Simulation summary

Ba2ZrTiN4 (space group P4mm, No. 99) was studied in PET-MAD-S 1.6 (machine-learned potential), where its elastic stiffness coefficient c44 equals 48.80 GPa, its νH equals 0.294, its longitudinal sound velocity vl (polycrystalline) equals 5.476 km/s, its polycrystalline transverse sound velocity equals 2.960 km/s and its θD from the mean sound velocity equals 381.6 K.

Within PET-OMat-S (machine-learned potential), Sc4C3P (space group R-3m, No. 166) is found to have an elastic stiffness coefficient c44 of 77.34 GPa, a νH of 0.294, a longitudinal sound velocity vl (polycrystalline) of 7.509 km/s, a polycrystalline transverse sound velocity of 4.057 km/s and a θD from the mean sound velocity of 556.6 K.

Within PET-OMat-S (machine-learned potential), CoIr4Zn (space group P4/mmm, No. 123) is found to have an elastic stiffness coefficient c44 of 108.9 GPa, a νH of 0.278, a longitudinal sound velocity vl (polycrystalline) of 4.795 km/s, a polycrystalline transverse sound velocity of 2.658 km/s and a θD from the mean sound velocity of 366.6 K.

CdHg2Zn2S5 (space group R3m, No. 160) was studied in SevenNet-l3i5 (machine-learned potential), where its elastic stiffness coefficient c44 equals 14.71 GPa, its νH equals 0.362, its longitudinal sound velocity vl (polycrystalline) equals 3.761 km/s, its polycrystalline transverse sound velocity equals 1.748 km/s and its θD from the mean sound velocity equals 203.0 K.